* Ga2Al4AsSb5 [C2], neutral Sb-on-Al antisite (next to 4 Sb), 36-atom cell: DFT-r2SCAN net spin magnetization integrated over the cell 0.000 Bohr magnetons, largest single-site spin moment (m_max) 0.000 Bohr magnetons
* orthorhombic perovskite scandium orthoaluminate, substitutional Sr impurity at the Sc site (SrSc), site fraction 1/8: HLE16 net spin magnetization integrated over the cell 0.999 Bohr magnetons, largest single-site spin moment (m_max) 0.158 Bohr magnetons
* Mg2Cd5HgTe8 [Cm], Sb substituting for Te (site 4 of 6), 6.25% Sb: DFT-r2SCAN (remark: doubtful: the moment doesn't fit the electron count, so bands are partly filled on this k-mesh) net spin magnetization integrated over the cell 0.778 Bohr magnetons, largest single-site spin moment (m_max) 0.198 Bohr magnetons
* ordered Cs₀.₅Rb₀.₅CaBi [P4mm], neutral Ca vacancy (VCa), 24 atoms/cell: DFT-PBEsol (remark: doubtful: the moment doesn't fit the electron count, so bands are partly filled on this k-mesh) net spin magnetization integrated over the cell 1.508 Bohr magnetons, largest single-site spin moment (m_max) 0.194 Bohr magnetons